Compound  Symmetry  System  Theory  Density of states within about 0.2 eV of the Fermi level [states/eV per atom]
Al  Fm-3m  (001) surface, 12.0 Å film  PBEsol  0.436